First-principles data

With DFT (PBEsol), we obtain for Ba2CsO6At (#148) (remark: without LO-TO splitting) a top optical phonon of 626 cm⁻¹. Calculations on RuTiHf2N4 (#10) with DFT (PBEsol) yield an elastic Debye temperature of 499.7 K.